Simulation summary

We ran DFT (PBEsol) on BiAsO4 (I-4) (at 0.5 GPa) (remark: without LO-TO splitting) and found that its highest phonon wavenumber at q = 0 (without LO–TO splitting) is 811 cm^-1.